Simulation summary

TeOF2 (P21), (100) surface, ending in half a plane of F over Te, from the bulk band edges / DFT-HSE06 / IP: 8.51 eV